DFT results

Q: What does PBEsol give for the band of the wag of SiH2 bonded to two Si (2 modes per cell) at the reacting site before the step H* + H* → H2(g) (with both atoms from the first of two neighbouring top atoms that aren't dimerised (SiH-H and SiH-H); each site atom also has an outer H) on H-terminated Si(001)-(2×1) (cell covering 2.4 square nanometres)?
A: The harmonic wavenumber (intensity-weighted mean) is 622 cm-1.

Task: estimate the PBEsol result for the band of the bend of OH bonded to Si (the highest in wavenumber of 3 such; one mode per cell) at the reacting site after the step O-H* + SiMe2(NMe2)2 → O-SiMe(NMe2)2* + CH4 on hydroxylated α-cristobalite SiO2(101) (single silanols, 4.9 OH/nm²) (cell covering 1.6 square nanometres) (remark: such values missed their lab check in r2SCAN+rVV10; the product may have lower forms).
Answer: harmonic wavenumber 1280 cm-1